{"formula": "Ca3Ni2In3", "sg": "C2/m", "xc": "r²SCAN", "Vzz at the Ni nucleus [×10²¹ V/m²]": 3.61, "asymmetry parameter of the electric field gradient at Ni": 0.11, "modulus of the nickel nuclear quadrupole coupling e²Qq/h [MHz]": 14.2, "highest ν_NQR(Ni) [MHz]": 7.09}
{"formula": "RbBaCrO₄", "sg": "Pnma, orthorhombic", "xc": "r2SCAN+U shifted to the HSE06 gap", "refractive index at 589 nm for light polarized along a": 1.92, "refractive index along the b axis at 589 nm": 1.96, "refractive index at 589 nm for light polarized along c": 1.93}
{"formula": "Mg₅InGa₄", "sg": "P4/mmm, tetragonal", "xc": "r²SCAN", "reflectivity (450 nm) [%]": 71, "reflectivity (550 nm) [%]": 70, "reflectivity (633 nm) [%]": 94, "reflectivity (650 nm) [%]": 95}
{"formula": "EuCu4As2", "sg": "R-3m", "xc": "r²SCAN", "11 component of the elastic stiffness tensor in Voigt notation [GPa]": 178, "12 component of the elastic stiffness tensor in Voigt notation [GPa]": 71.3, "13 component of the elastic stiffness tensor in Voigt notation [GPa]": 46.9, "33 component of the elastic stiffness tensor in Voigt notation [GPa]": 142, "44 component of the elastic stiffness tensor in Voigt notation [GPa]": 23.1, "14 component of the elastic stiffness tensor in Voigt notation [GPa]": 33.1}
{"formula": "PtCuZn", "sg": "Imm2, orthorhombic", "xc": "r²SCAN", "Vzz at the Cu nucleus [×10²¹ V/m²]": 1.49, "asymmetry parameter of the electric field gradient at Cu": 0.75, "modulus of the copper nuclear quadrupole coupling e²Qq/h [MHz]": 7.91, "highest ν_NQR(Cu) [MHz]": 4.31, "Vzz at the Zn nucleus [×10²¹ V/m²]": 3.12, "asymmetry parameter of the electric field gradient at Zn": 0.06}
{"formula": "Ag₂In", "sg": "Cmcm, orthorhombic", "xc": "r²SCAN", "ε2 at 0.5 eV excluding the intraband (Drude) term": 28, "ε2 at 0.75 eV excluding the intraband (Drude) term": 33, "ε2 at 1 eV excluding the intraband (Drude) term": 21, "ε2 at 1.25 eV excluding the intraband (Drude) term": 15, "ε2 at 1.5 eV excluding the intraband (Drude) term": 14, "ε2 at 2 eV excluding the intraband (Drude) term": 16}
{"formula": "Tl₄USe₄", "sg": "C2/m, monoclinic", "xc": "r2SCAN+rVV10", "mean net atomic charge of Tl from Bader analysis [e]": 0.49, "mean net atomic charge of U from Bader analysis [e]": 1.96, "mean net atomic charge of Se from Bader analysis [e]": -0.98}
{"formula": "TaMoGaC", "sg": "P3̄m1, trigonal", "xc": "r²SCAN", "unscreened plasma energy of the conduction electrons [eV]": 4.52, "lowest unscreened intraband plasma energy over electric-field directions [eV]": 1.84, "lowest bulk plasmon energy [eV]": 21.22, "solar absorptivity of the opaque material [%]": 44, "light transmittance τv of a 10 nm layer [%]": 30, "hyperbolic spectral bandwidth Δ(ħω) [eV]": 0.00}
{"formula": "Cs₂LiIrF₆", "sg": "Fm3̄m, cubic", "xc": "r²SCAN", "energy separation between the two highest valence bands [eV]": 0.00}
{"formula": "In₂TeS₄", "sg": "I4/m, tetragonal", "xc": "r2SCAN+rVV10 shifted to the HSE06 gap", "calculated absorption onset relative to the band gap [eV]": 0.43, "direct absorption onset at α = 10 μm⁻¹ [eV]": 2.95, "589 nm absorption coefficient due to k-conserving transitions [per μm]": 0.00, "photovoltaic efficiency limit of a 0.5 μm film from direct optical transitions [%]": 6.2}
{"formula": "Ni₄Pd₁₅Pt", "sg": "P4/mmm, tetragonal", "xc": "HSE06", "calculated electronic band gap [eV]": 0.00}
{"formula": "Er₄Rh₇Sb₆", "sg": "Im3̄m, cubic", "xc": "r²SCAN", "ε2 at 0.5 eV excluding the intraband (Drude) term": 33, "ε2 at 0.75 eV excluding the intraband (Drude) term": 39, "ε2 at 1 eV excluding the intraband (Drude) term": 27, "ε2 at 1.25 eV excluding the intraband (Drude) term": 26, "ε2 at 1.5 eV excluding the intraband (Drude) term": 22, "ε2 at 2 eV excluding the intraband (Drude) term": 21}